{"compound": "YbAu", "space_group": "Cmcm", "method": "r2SCAN", "density [g/cm^3]": 12.80, "signed distance to the hull of all other phases (positive above) [meV atom⁻¹]": -41, "cohesive energy [eV per atom]": 3.67, "density of states at the Fermi level [per eV per atom]": 0.95}
{"compound": "ordered POI2.5Cl0.5", "space_group": "P1", "method": "optB86b-vdW", "density [g/cm^3]": 3.70}
{"compound": "Pb4HgS5", "space_group": "C2", "method": "r2SCAN+rVV10", "density [g/cm^3]": 7.63, "signed distance to the hull of all other phases (positive above) [meV atom⁻¹]": 7, "cohesive energy [eV per atom]": 3.43}
{"compound": "LiGaH4", "space_group": "I-4", "method": "r2SCAN", "density [g/cm^3]": 1.59, "signed distance to the hull of all other phases (positive above) [meV atom⁻¹]": 23, "cohesive energy [eV per atom]": 2.43}
{"compound": "PdSn", "space_group": "Pnma", "method": "PBEsol", "density [g/cm^3]": 9.86, "density of states at the Fermi level [per eV per atom]": 0.24}
{"compound": "Bi2O2S", "space_group": "Amm2", "method": "r2SCAN+rVV10", "density [g/cm^3]": 8.46, "signed distance to the hull of all other phases (positive above) [meV atom⁻¹]": 57, "cohesive energy [eV per atom]": 3.83}
{"compound": "Zr3Pd2Si3", "space_group": "Cmcm", "method": "PBE", "density [g/cm^3]": 6.96, "signed distance to the hull of all other phases (positive above) [meV atom⁻¹]": 33, "cohesive energy [eV per atom]": 5.93, "density of states at the Fermi level [per eV per atom]": 0.39}
{"compound": "LaThPN4", "space_group": "P-3m1", "method": "r2SCAN", "density [g/cm^3]": 7.55, "signed distance to the hull of all other phases (positive above) [meV atom⁻¹]": 92, "cohesive energy [eV per atom]": 6.06}